First-principles data

compound	space group	method	result
MoCo4Pt	F-43m	DFT (r2SCAN)	magnetic polarization J 1.00 T; degree of spin polarisation at the Fermi energy -52 %
monoclinic Ba7Sr5	C2/m	DFT (r2SCAN)	average Ba Bader charge 0.18 e; average Sr Bader charge -0.25 e